DFT results

Formula & Symmetry & Theory & Result \\
\hline
lithium calcium orthosilicate & I-42m & r2SCAN meta-GGA & rms displacement of O along c at 298 K 0.093 Å; O RMS displacement ⊥ c at 298 K 0.077 Å \\
CsPd2F5 & Imma & r2SCAN meta-GGA & root mean square displacement (RMSD) of F along the crystallographic a axis at 298 K 0.158 Å; root-mean-square displacement of fluorine atoms along b at 298 K 0.139 Å; rms displacement of F along c at 298 K 0.154 Å \\
SrMnPtO6 & P312 & r2SCAN meta-GGA & rms displacement of Sr along c at 298 K 0.079 Å; Sr RMS displacement ⊥ c at 298 K 0.099 Å; rms displacement of Mn along c at 298 K 0.084 Å; Mn RMS displacement ⊥ c at 298 K 0.068 Å; rms displacement of Pt along c at 298 K 0.078 Å; Pt RMS displacement ⊥ c at 298 K 0.063 Å \\
Ag2ZnGeTe4 & I-4 & r²SCAN+rVV10 & rms displacement of Te along c at 298 K 0.137 Å; Te RMS displacement ⊥ c at 298 K 0.127 Å \\
alpha-VO(TeO3) & P21/c & r²SCAN+U & root mean square displacement (RMSD) of O along the crystallographic a axis at 298 K 0.093 Å; root-mean-square displacement of oxygen atoms along b at 298 K 0.094 Å; rms displacement of O along c at 298 K 0.088 Å \\
NiAu2F8 & P21/c & r²SCAN+U & root mean square displacement (RMSD) of Ni along the crystallographic a axis at 298 K 0.089 Å; root-mean-square displacement of nickel atoms along b at 298 K 0.115 Å; rms displacement of Ni along c at 298 K 0.092 Å; root mean square displacement (RMSD) of Au along the crystallographic a axis at 298 K 0.095 Å; root-mean-square displacement of gold atoms along b at 298 K 0.107 Å; rms displacement of Au along c at 298 K 0.096 Å \\
AgMn2GeTe4 & I-42m & r²SCAN+rVV10 & rms displacement of Ag along c at 298 K 0.185 Å; Ag RMS displacement ⊥ c at 298 K 0.191 Å; rms displacement of Mn along c at 298 K 0.158 Å; Mn RMS displacement ⊥ c at 298 K 0.154 Å; rms displacement of Ge along c at 298 K 0.127 Å; Ge RMS displacement ⊥ c at 298 K 0.138 Å \\
Sr2RhIrO8 & P-1 & r2SCAN meta-GGA & root mean square displacement (RMSD) of Sr along the crystallographic a axis at 298 K 0.101 Å; root-mean-square displacement of strontium atoms along b at 298 K 0.089 Å; rms displacement of Sr along c at 298 K 0.084 Å; root mean square displacement (RMSD) of Rh along the crystallographic a axis at 298 K 0.082 Å; root-mean-square displacement of rhodium atoms along b at 298 K 0.059 Å; rms displacement of Rh along c at 298 K 0.076 Å \\
Sr2Mg2P3 & C2/m & r2SCAN meta-GGA & root mean square displacement (RMSD) of Sr along the crystallographic a axis at 298 K 0.095 Å; root-mean-square displacement of strontium atoms along b at 298 K 0.097 Å; rms displacement of Sr along c at 298 K 0.088 Å; root mean square displacement (RMSD) of Mg along the crystallographic a axis at 298 K 0.093 Å; root-mean-square displacement of magnesium atoms along b at 298 K 0.091 Å; rms displacement of Mg along c at 298 K 0.095 Å \\
Hg4OF6 & P63mc & r2SCAN meta-GGA & rms displacement of Hg along c at 298 K 0.111 Å; Hg RMS displacement ⊥ c at 298 K 0.122 Å; rms displacement of O along c at 298 K 0.098 Å; O RMS displacement ⊥ c at 298 K 0.102 Å; rms displacement of F along c at 298 K 0.146 Å; F RMS displacement ⊥ c at 298 K 0.142 Å \\
BaCaMgBi2 & Cmc21 & r²SCAN+rVV10 & root mean square displacement (RMSD) of Mg along the crystallographic a axis at 298 K 0.107 Å; root-mean-square displacement of magnesium atoms along b at 298 K 0.114 Å; rms displacement of Mg along c at 298 K 0.132 Å; root mean square displacement (RMSD) of Bi along the crystallographic a axis at 298 K 0.096 Å; root-mean-square displacement of bismuth atoms along b at 298 K 0.105 Å; rms displacement of Bi along c at 298 K 0.117 Å \\
CsTbZnSe3 & Cmcm & r²SCAN+rVV10 & root mean square displacement (RMSD) of Zn along the crystallographic a axis at 298 K 0.114 Å; root-mean-square displacement of zinc atoms along b at 298 K 0.131 Å; rms displacement of Zn along c at 298 K 0.101 Å; root mean square displacement (RMSD) of Se along the crystallographic a axis at 298 K 0.099 Å; root-mean-square displacement of selenium atoms along b at 298 K 0.110 Å; rms displacement of Se along c at 298 K 0.101 Å \\